Compound; Space group; Theory; Remark; Formation energy [eV atom⁻¹]
TaSn2Pt2Se10; #12; r2SCAN+D3(BJ); -; -0.49
Mo3Ru2Cu3; #155; SCAN; doubtful: it includes the strain energy of another functional's geometry; 0.25